{"formula": "orthorhombic ZnV₂O₆", "sg": "#38", "xc": "r²SCAN", "lowest Γ-point phonon frequency excluding acoustic modes (imaginary reported as negative) [1/cm]": 46.93}
{"formula": "MgCdSeTe", "sg": "Cc", "xc": "PBEsol", "lowest Γ-point phonon frequency excluding acoustic modes (imaginary reported as negative) [1/cm]": 43.85}
{"formula": "monoclinic Cu₄ZnAl", "sg": "#12", "xc": "MACE-MPA-0 (machine-learned potential)", "lowest Γ-point phonon frequency excluding acoustic modes (imaginary reported as negative) [1/cm]": 113.4}
{"formula": "ScCoPdAl", "sg": "F-43m", "xc": "PBEsol", "lowest Γ-point phonon frequency excluding acoustic modes (imaginary reported as negative) [1/cm]": 153.7}
{"formula": "rhombohedral La₃Ir₇Rh₂", "sg": "#166", "xc": "MACE-MPA-0 (machine-learned potential)", "lowest Γ-point phonon frequency excluding acoustic modes (imaginary reported as negative) [1/cm]": 36.45}
{"formula": "hexagonal MnFe₂Co", "sg": "#187", "xc": "r²SCAN", "remark": "doubtful", "lowest Γ-point phonon frequency excluding acoustic modes (imaginary reported as negative) [1/cm]": -274.6}
{"formula": "trigonal SrMgAu₂Ga₂", "sg": "#164", "xc": "PET-OMat-S (machine-learned potential)", "lowest Γ-point phonon frequency excluding acoustic modes (imaginary reported as negative) [1/cm]": 50.74}
{"formula": "hexagonal Y₃PtPd₂In₃", "sg": "#189", "xc": "MACE-MPA-0 (machine-learned potential)", "lowest Γ-point phonon frequency excluding acoustic modes (imaginary reported as negative) [1/cm]": 71.50}